Crystal, Space group, Case, Method, Remark, Result
IrWO₅ (iridium tungsten oxide), Amm2, "(010) slab, slab thickness = 7.8 Å", PBEsol, -, mean nearest-neighbor separation 1.869 Å; geometric slab thickness excluding atomic radii 8.403 Å; shortest interatomic contact 1.802 Å
rocksalt scandium antimonide, Fm3̄m, "(001) slab, slab thickness = 11.8 Å", PBE, -, mean nearest-neighbor separation 2.900 Å; geometric slab thickness excluding atomic radii 9.125 Å; shortest interatomic contact 2.851 Å
scheelite-type strontium molybdate, -, "(001) slab, slab thickness = 6.1 Å", PBE, -, mean nearest-neighbor separation 1.904 Å; geometric slab thickness excluding atomic radii 4.891 Å; shortest interatomic contact 1.760 Å
Mg-In compound MgIn₃, Pm3̄m, "(111) slab, slab thickness = 5.4 Å", PBE, -, mean nearest-neighbor separation 3.220 Å; geometric slab thickness excluding atomic radii 2.823 Å; shortest interatomic contact 3.220 Å
ordered Mg₀.₅Zn₀.₅O, R3̄m, "(112̄0) slab, slab thickness = 7.5 Å", PBEsol, -, mean nearest-neighbor separation 2.037 Å; geometric slab thickness excluding atomic radii 5.931 Å; shortest interatomic contact 1.993 Å
Nb-Mn-Al compound NbMn₂Al, Fm3̄m, "(110) slab, slab thickness = 4.2 Å", PBE, -, mean nearest-neighbor separation 2.466 Å; geometric slab thickness excluding atomic radii 2.501 Å; shortest interatomic contact 2.436 Å
W-Pt compound WPt, Pmma, "(001) slab, slab thickness = 19.9 Å", PBE, -, mean nearest-neighbor separation 2.743 Å; geometric slab thickness excluding atomic radii 18.00 Å; shortest interatomic contact 2.709 Å
PdNiGeSi, Pmc2₁, "(010) slab, slab thickness = 6.1 Å", PBE, -, mean nearest-neighbor separation 2.373 Å; geometric slab thickness excluding atomic radii 4.764 Å; shortest interatomic contact 2.339 Å
wurtzite cadmium sulphide, -, "(112̄0) slab, slab thickness = 10.5 Å", PBE, -, mean nearest-neighbor separation 2.514 Å; geometric slab thickness excluding atomic radii 8.641 Å; shortest interatomic contact 2.462 Å
rutile vanadium dioxide, -, "(100) slab, slab thickness = 9.1 Å", LDA, -, mean nearest-neighbor separation 1.821 Å; geometric slab thickness excluding atomic radii 8.736 Å; shortest interatomic contact 1.741 Å
IrGe, -, "(001) film, about 9 Å thick, with Si for the outermost Ge", PBEsol, -, mean nearest-neighbor separation 2.411 Å; height difference Δz between the highest and lowest atoms 7.532 Å; first-neighbor distance from a substitutional site to the film's host atoms 2.319 Å
WSnO₄ (tungsten tin oxide), Cmmm, "(100) slab, slab thickness = 13.6 Å", PBEsol, -, mean nearest-neighbor separation 1.949 Å; geometric slab thickness excluding atomic radii 14.54 Å; shortest interatomic contact 1.741 Å
Ti-Nb compound TiNb, Cmmm, "(100) slab, slab thickness = 4.9 Å", PBE, -, mean nearest-neighbor separation 2.738 Å; geometric slab thickness excluding atomic radii 3.006 Å; shortest interatomic contact 2.725 Å
1T-SnSe2, P-3m1, "sheet, 1 layer", PBE+D3(BJ), -, mean nearest-neighbor separation 2.724 Å; height difference Δz between the highest and lowest atoms 3.199 Å; lattice constant a 3.819 Å
tantalum digermanide, -, "slab cut parallel to the (0001) plane, ≈11 Å thick, Ge → As substitution at the outermost Ge sites", PBEsol, -, mean nearest-neighbor separation 2.638 Å; height difference Δz between the highest and lowest atoms 9.333 Å; first-neighbor distance from a substitutional site to the film's host atoms 2.749 Å
rutile tungsten dioxide, P4₂/mnm, "(100) slab, slab thickness = 10.0 Å", PBE, -, mean nearest-neighbor separation 1.941 Å; geometric slab thickness excluding atomic radii 10.08 Å; shortest interatomic contact 1.880 Å
Cr-Fe-Al compound CrFe₂Al, Fm3̄m, "(110) slab, slab thickness = 5.9 Å", PBEsol, doubtful, mean nearest-neighbor separation 2.392 Å; geometric slab thickness excluding atomic radii 4.546 Å; shortest interatomic contact 2.367 Å
Y2BiO2, I4/mmm, "(101) surface, 3.7 Å film", PBEsol, -, mean nearest-neighbor separation 2.329 Å; geometric slab thickness excluding atomic radii 2.047 Å; shortest interatomic contact 2.118 Å
Co-Cu compound CoCu₄, C2/m, "(100) slab, slab thickness = 3.7 Å", PBEsol, -, mean nearest-neighbor separation 2.445 Å; geometric slab thickness excluding atomic radii 2.644 Å; shortest interatomic contact 2.439 Å
TaVO₄ (tantalum vanadium oxide), Cmmm, "(100) slab, slab thickness = 13.1 Å", PBEsol, -, mean nearest-neighbor separation 1.912 Å; geometric slab thickness excluding atomic radii 12.41 Å; shortest interatomic contact 1.783 Å
Fe-Co-Cu compound Fe₂CoCu, Pmmm, "(110) slab, slab thickness = 4.0 Å", LDA, -, mean nearest-neighbor separation 2.331 Å; geometric slab thickness excluding atomic radii 2.425 Å; shortest interatomic contact 2.295 Å
C49 zirconium disilicide, -, "(001) slab, slab thickness = 5.5 Å", PBE, -, mean nearest-neighbor separation 2.543 Å; geometric slab thickness excluding atomic radii 3.860 Å; shortest interatomic contact 2.372 Å
Hf2NbTi2C5, Imm2, "(010) surface, 4.5 Å film", PBEsol, -, mean nearest-neighbor separation 2.139 Å; geometric slab thickness excluding atomic radii 2.332 Å; shortest interatomic contact 2.062 Å
AgAl3, -, "(010) film, about 12 Å thick ({110} on the underlying cubic axes), with Ni for the outermost Ag", PBE, -, mean nearest-neighbor separation 2.604 Å; height difference Δz between the highest and lowest atoms 9.646 Å; first-neighbor distance from a substitutional site to the film's host atoms 2.308 Å
Ta₂MoO₈ (tantalum molybdenum oxide), -, two-dimensional (2D) nanosheet, r2SCAN, -, mean nearest-neighbor separation 1.806 Å; height difference Δz between the highest and lowest atoms 4.642 Å; lattice constant a 3.762 Å; b lattice parameter 19.48 Å; average Ta nearest-neighbor distance 1.707 Å
Sb2Te2S, -, sheet, LDA, -, mean nearest-neighbor separation 2.735 Å; height difference Δz between the highest and lowest atoms 5.487 Å; lattice constant a 4.055 Å; b lattice parameter 10.42 Å; average distance between Te and its 3 nearest neighbours 2.997 Å; average distance between S and its 3 nearest neighbours 2.641 Å
In₂NAs, R3m, "(112̄0) slab, slab thickness = 3.9 Å", PBEsol, -, mean nearest-neighbor separation 2.200 Å; geometric slab thickness excluding atomic radii 3.079 Å; shortest interatomic contact 2.067 Å
ordered Ta₀.₅Nb₀.₅C, P6̄m2, "(112̄0) slab, slab thickness = 7.3 Å", LDA, -, mean nearest-neighbor separation 2.059 Å; geometric slab thickness excluding atomic radii 5.931 Å; shortest interatomic contact 1.999 Å
Au-In-Sn compound AuInSn, C2/m, "(001) slab, slab thickness = 5.8 Å", PBE, -, mean nearest-neighbor separation 2.879 Å; geometric slab thickness excluding atomic radii 3.191 Å; shortest interatomic contact 2.836 Å
Pt-Au compound PtAu, P6̄m2, "(112̄0) slab, slab thickness = 8.3 Å", PBEsol, -, mean nearest-neighbor separation 2.662 Å; geometric slab thickness excluding atomic radii 7.062 Å; shortest interatomic contact 2.583 Å
PbSnSSe, R3m, "(11-20) surface, 6.4 Å film", PBE, -, mean nearest-neighbor separation 2.652 Å; geometric slab thickness excluding atomic radii 4.182 Å; shortest interatomic contact 2.537 Å
K2NiF4-type Ba₂ZrO₄, -, "(001) slab, slab thickness = 13.4 Å", PBEsol, -, mean nearest-neighbor separation 2.268 Å; geometric slab thickness excluding atomic radii 10.86 Å; shortest interatomic contact 2.058 Å